An N atom (bonded to 3 Si) of intact adsorbed trisilylamine on bare (0001)-oriented β-Si3N4 surface (coverage 0.67 × 10¹⁴ cm⁻²) was studied in r2SCAN+rVV10 (remark: the surface is metastable, as it has a lower form; at best metastable, as a reacted form is lower), where its r(N-Si) equals 1.73 angstrom and its height h above the top non-H atom of the adsorbate-free slab equals 1.8 angstrom.